Simulation summary

When SrAlIO6 (space group P-31c) (at 600 K) is calculated with r2SCAN meta-GGA, the median MFP of heat-carrying phonons is 14 nm, the median group velocity of heat-carrying phonons is 3.1 km/s and the median lifetime of the phonons responsible for heat conduction is 4.7 ps.

When Ga₂Mg₂Se₅ (space group #164) (T = 600 K) is calculated with r2SCAN+rVV10, the median MFP of heat-carrying phonons is 14 nm, the median group velocity of heat-carrying phonons is 2.1 km/s and the median lifetime of the phonons responsible for heat conduction is 7.0 ps.

When yttrium thiophosphate (space group #2) (T = 300 K) is calculated with r2SCAN+rVV10, the median MFP of heat-carrying phonons is 30 nm, the median group velocity of heat-carrying phonons is 2.1 km/s and the median lifetime of the phonons responsible for heat conduction is 13 ps.

We ran r2SCAN+rVV10 on aluminum oxychloride (space group #59) (T = 300 K) and found that its median MFP of heat-carrying phonons is 99 nm, its median group velocity of heat-carrying phonons is 4.6 km/s and its median lifetime of the phonons responsible for heat conduction is 23 ps.

When spinel cadmium chromium selenide (space group #227) (T = 600 K) is calculated with r2SCAN meta-GGA, the median MFP of heat-carrying phonons is 65 nm, the median group velocity of heat-carrying phonons is 2.2 km/s and the median lifetime of the phonons responsible for heat conduction is 21 ps.

We ran r2SCAN meta-GGA on AlCs₃Ge₂O₇ (space group #15) (T = 300 K) and found that its median MFP of heat-carrying phonons is 13 nm, its median group velocity of heat-carrying phonons is 1.7 km/s and its median lifetime of the phonons responsible for heat conduction is 7.2 ps.

We ran r2SCAN meta-GGA on CoPt3 (space group Pm-3m) (at 600 K) and found that its median MFP of heat-carrying phonons is 7.4 nm, its median group velocity of heat-carrying phonons is 2.0 km/s and its median lifetime of the phonons responsible for heat conduction is 3.2 ps.

When InTeI (space group #14) (T = 300 K) is calculated with r2SCAN+rVV10, the median MFP of heat-carrying phonons is 10 nm, the median group velocity of heat-carrying phonons is 1.1 km/s and the median lifetime of the phonons responsible for heat conduction is 9.6 ps.